DFT results

SrZrN2 (P4/nmm) was studied in PET-OMat-S (machine-learned potential) (remark: without LO-TO splitting), where its maximum zone-center phonon frequency (no LO-TO splitting) equals 720 1/cm.